When a SnInMg2Sr(100) slab (space group I4mm) (4.7 Å film) is calculated with r²SCAN+SOC, the work function is 3.4 eV. When an YMg2Sr(110) slab (space group P4/mmm) (11.1 Å film) is calculated with r2SCAN, the work function is 3.3 eV. We ran r2SCAN on a PbCdCa(10-10) slab (space group P-62m) (6.7 Å film) and found that its work function is 3.3 eV. When a Ni6Y2B(111) slab (space group Fm-3m) (8.9 Å film) is calculated with r²SCAN+rVV10, the work function is 3.7 eV. We ran r2SCAN on a (110)-oriented slab of Ir4Cr (about 8 Å thick ({210} on the underlying cubic axes)) (remark: doubtful) and found that its work function is 5.1 eV. We ran BLYP on a ZnAuTi4(110) slab (space group P4/mmm) (4.2 Å film) and found that its work function is 3.0 eV. When an Al8Ir2W(001) slab (space group Immm) (11.0 Å film) is calculated with HSEsol+SOC, the work function is 4.9 eV. We ran r2SCAN on a CuPd2Fe(100) slab (space group I4/mmm) (3.9 Å film) and found that its work function is 4.7 eV.